Computed values

In2GaAsSb2 in Imm2, (010) surface, 20.2 Å film | HSE06 | ionization energy: 4.89 eV